First-principles data

[LAK on r2SCAN geometries] InGaZnO4 quenched into the amorphous state at 3 K ps⁻¹, Ga atom (bonded to 4 O; 2.63 Å from the defect) at an O vacancy holding one H (charge +1; as H on metal; the missing O was bonded to 2 Ga and 2 Zn; nearest metals Zn at 1.6 Å, Zn at 2.2 Å, Ga at 2.3 Å, Ga at 2.6 Å and Ga at 3.5 Å) (remark: such values missed their lab check; a learned potential made the glass): ⁷¹Ga quadrupole coupling constant (C_Q) = -20.8 MHz